Q: What does DFT-LDA give for the neutral O vacancy (V<sub>O</sub>) (next to 3 Mg and 1 Zn) in ordered Mg<sub>0.5</sub>Zn<sub>0.5</sub>O in No. 156 (pure-element reservoirs, 36-atom supercell) (remark: doubtful: it includes the strain energy of another functional's geometry)?
A: The E<sub>form</sub> is 6.12 eV.

Task: estimate the DFT (PBEsol) result for the neutral S vacancy (V<sub>S</sub>) (next to 1 Ga and 3 Li) in LiGaS<sub>2</sub> in No. 31 (pure-element reservoirs, 32-atom supercell).
Answer: E<sub>form</sub> 1.60 eV

Q: What does PET-MAD-S 1.6 (machine-learned potential) give for a neutral S interstitial in rock-salt MgS in Fm-3m (32-atom cell, Mg-rich) (remark: doubtful: the cell, or its vacuum, may be too small for this result)?
A: The E<sub>form</sub> is 6.16 eV.

Task: estimate the DFT (PBE) result for the neutral In vacancy (V<sub>In</sub>) in rhombohedral In<sub>2</sub>O<sub>3</sub> (30-atom simulation cell, O-rich chemical potentials).
Answer: E<sub>form</sub> 4.50 eV

Task: estimate the DFT (PBE) result for the neutral Ti vacancy (V<sub>Ti</sub>) (site 1 of 2) in ordered TiSi<sub>0.75</sub>Ge<sub>0.25</sub> in No. 69 (pure-element reservoirs, 32-atom supercell).
Answer: E<sub>form</sub> 1.62 eV

Task: estimate the r2SCAN+D4 result for neutral interstitial H (H<sub>i</sub>) in LaOI in No. 129 (pure-element reservoirs, 24-atom supercell) (remark: doubtful: it includes the strain energy of another functional's geometry).
Answer: E<sub>form</sub> 3.13 eV

Q: What does r2SCAN+D3(BJ) give for the neutral Li vacancy (V<sub>Li</sub>) in LiRuIn<sub>2</sub> in No. 225 (pure-element reservoirs, 32-atom supercell)?
A: The E<sub>form</sub> is 0.78 eV.

Q: What does DFT-LDA give for a neutral Ga-on-P antisite defect (Ga<sub>P</sub>) in ordered Al<sub>0.5</sub>Ga<sub>0.5</sub>P in No. 115 (pure-element reservoirs, 32-atom supercell) (remark: doubtful: it includes the strain energy of another functional's geometry)?
A: The E<sub>form</sub> is 3.03 eV.

Task: estimate the DFT (PBEsol) result for the neutral N vacancy (V<sub>N</sub>) (site 3 of 4) in ordered Sc<sub>0.875</sub>Al<sub>0.125</sub>N in No. 12 (pure-element reservoirs, 32-atom supercell) (remark: doubtful).
Answer: E<sub>form</sub> 3.57 eV

Task: estimate the r2SCAN meta-GGA result for neutral interstitial H (H<sub>i</sub>) in Hf<sub>3</sub>Ge<sub>3</sub>N<sub>8</sub> in No. 146 (pure-element reservoirs, 28-atom supercell) (remark: doubtful: it includes the strain energy of another functional's geometry).
Answer: E<sub>form</sub> 1.02 eV

Q: What does SevenNet-0 (machine-learned potential) give for the neutral Zr vacancy (V<sub>Zr</sub>) in ferroelectric orthorhombic ZrO<sub>2</sub> (24-atom simulation cell, O-rich chemical potentials)?
A: The E<sub>form</sub> is 5.29 eV.

Task: estimate the DFT (PBEsol) result for the neutral Sn vacancy (V<sub>Sn</sub>) (site 1 of 2) in ordered Ge<sub>0.25</sub>Sn<sub>0.75</sub>O<sub>2</sub> in No. 10 (pure-element reservoirs, 48-atom supercell).
Answer: E<sub>form</sub> 12.54 eV

Q: What does PBEsol+D3 give for the neutral Li vacancy (V<sub>Li</sub>) (next to 1 Br and 5 Cl) in ordered LiCl<sub>0.75</sub>Br<sub>0.25</sub> in No. 12 (32-atom supercell under +3% (001) biaxial strain ({311} of the parent cubic lattice), pure-element chemical potentials)?
A: The E<sub>form</sub> is 4.61 eV.

Task: estimate the DFT (PBE) result for a neutral Zr-on-Hf antisite defect (Zr<sub>Hf</sub>) (site 2 of 2) in ordered Hf<sub>0.5</sub>Zr<sub>0.25</sub>Ti<sub>0.25</sub>O<sub>2</sub> in No. 3 (pure-element reservoirs, 36-atom supercell) (remark: doubtful: it includes the strain energy of another functional's geometry).
Answer: E<sub>form</sub> 0.07 eV

Task: estimate the r2SCAN meta-GGA result for the neutral Mo vacancy (V<sub>Mo</sub>) (site 1 of 2) in TiMoN<sub>2</sub> in No. 156 (pure-element reservoirs, 32-atom supercell) (remark: doubtful: it includes the strain energy of another functional's geometry).
Answer: E<sub>form</sub> 2.00 eV

Q: What does MACE-MPA-0 (machine-learned potential) give for a neutral C interstitial (C<sub>i</sub>) in Zr<sub>2</sub>CSn MAX phase (pure-element reservoirs, 32-atom supercell)?
A: The E<sub>form</sub> is 2.00 eV.

Q: What does RPBE+D3 give for the neutral C vacancy (V<sub>C</sub>) in a sheet of GeC (32-atom simulation cell, Ge-rich chemical potentials) (remark: doubtful)?
A: The E<sub>form</sub> is 3.45 eV.

Task: estimate the r2SCAN meta-GGA result for a neutral Ga-on-Sc antisite defect (Ga<sub>Sc</sub>) in Sc<sub>3</sub>Al<sub>2</sub>GaN<sub>6</sub> in No. 146 (pure-element reservoirs, 24-atom supercell).
Answer: E<sub>form</sub> 2.40 eV

Task: estimate the PBE+D3(BJ) result for the neutral O vacancy (V<sub>O</sub>) in MgPbO<sub>2</sub> in No. 99 (pure-element reservoirs, 32-atom supercell).
Answer: E<sub>form</sub> 4.42 eV

Task: estimate the r2SCAN+rVV10 result for a neutral O vacancy (site 3 of 3) in TiSi2O6 in C2 (36-atom cell, from the pure elements).
Answer: E<sub>form</sub> 5.85 eV

Task: estimate the DFT (PBEsol) result for neutral interstitial O (O<sub>i</sub>) in ordered Hf<sub>0.25</sub>Ti<sub>0.75</sub>N in No. 221 (pure-element reservoirs, 32-atom supercell).
Answer: E<sub>form</sub> 1.20 eV

Task: estimate the vdW-DF-cx result for a neutral La interstitial in La3AgSiS7 in P63 (24-atom cell, from the pure elements) (remark: doubtful: it includes the strain energy of another functional's geometry).
Answer: E<sub>form</sub> 0.59 eV

Task: estimate the DFT-LDA result for a neutral Re interstitial (Re<sub>i</sub>) in Re<sub>3</sub>MoO<sub>12</sub> in No. 123 (pure-element reservoirs, 32-atom supercell) (remark: doubtful: it includes the strain energy of another functional's geometry).
Answer: E<sub>form</sub> 2.47 eV

Q: What does PET-OMat-S (machine-learned potential) give for the neutral Sn vacancy (V<sub>Sn</sub>) in ZnSnN<sub>2</sub> in No. 160 (pure-element reservoirs, 28-atom supercell)?
A: The E<sub>form</sub> is 5.38 eV.

Q: What does PET-OMAD-S+D3(BJ) (machine-learned potential) give for the neutral W vacancy (V<sub>W</sub>) (site 3 of 4) in ordered WS<sub>1.75</sub>Te<sub>0.25</sub> in No. 156 (pure-element reservoirs, 36-atom supercell)?
A: The E<sub>form</sub> is 6.11 eV.

Task: estimate the DFT (PBE) result for a neutral Sb-on-In antisite defect (Sb<sub>In</sub>) (next to 4 Sb) in In<sub>3</sub>AsSb<sub>2</sub> in No. 156 (pure-element reservoirs, 24-atom supercell).
Answer: E<sub>form</sub> 1.31 eV

Task: estimate the r2SCAN meta-GGA result for the neutral Al vacancy (next to 8 Al, 1 Nb, 1 Ti and 2 W) in TiNbW2Al12 intermetallic in I4/mmm, #139 (32-atom cell, chemical potentials of the pure elements).
Answer: E<sub>form</sub> 1.87 eV

Task: estimate the DFT-LDA result for a neutral Al interstitial (Al<sub>i</sub>) in wurtzite AlAs (48-atom simulation cell, As-rich chemical potentials).
Answer: E<sub>form</sub> 3.73 eV

Q: What does DFT (PBEsol) give for the neutral Si vacancy (V<sub>Si</sub>) (site 4 of 6) in ordered Si<sub>0.5</sub>Ge<sub>0.5</sub> in No. 1 (24-atom simulation cell, Ge-rich chemical potentials)?
A: The E<sub>form</sub> is 2.50 eV.

Task: estimate the DFT (PBEsol) result for the neutral P vacancy (V<sub>P</sub>) (next to 1 Al and 3 Ga) in InGaAlP<sub>3</sub> in No. 156 (pure-element reservoirs, 24-atom supercell) (remark: doubtful).
Answer: E<sub>form</sub> 3.23 eV

Q: What does DFT (PBEsol) give for the neutral Ga vacancy (V<sub>Ga</sub>) (site 2 of 3) in Ga<sub>5</sub>AlSb<sub>6</sub> in No. 3 (pure-element reservoirs, 24-atom supercell)?
A: The E<sub>form</sub> is 2.05 eV.

Task: estimate the DFT (PBE) result for neutral interstitial Li (Li<sub>i</sub>) in GaN (biaxially strained by +4.5% in the (0001) plane, supercell of 36 atoms, nitrogen-rich).
Answer: E<sub>form</sub> 1.32 eV